First-principles data

When orthorhombic ZrMnNaF7 (space group Cmcm) is calculated with PBE+U, the lattice constant a is 6.781 Å, the lattice constant b is 10.71 Å and the lattice constant c is 8.252 Å.
When monoclinic CuCo (space group C2/m) is calculated with PBE, the lattice constant a is 9.083 Å, the lattice constant b is 2.518 Å, the lattice constant c is 4.424 Å, the density is 8.874 g/cm³, the mean distance to the nearest neighbour is 2.443 Å and the β of the conventional cell is 115.1 °.
We ran PBE on tetragonal Cu2OSe (space group P-4m2) ((001)-plane biaxial strain: +0.8%) and found that its lattice constant a is 3.278 Å, its lattice constant c is 5.848 Å, its density is 5.866 g/cm³, its mean distance to the nearest neighbour is 2.108 Å, its shortest distance from Cu to its first shell of neighbours is 2.009 Å and its longest distance from Cu to its first shell of neighbours is 2.009 Å.
We ran PBE on BaSbBr (space group Fmmm) and found that its lattice constant a is 8.310 Å, its lattice constant b is 9.593 Å, its lattice constant c is 11.84 Å, its density is 4.771 g/cm³ and its mean distance to the nearest neighbour is 3.115 Å.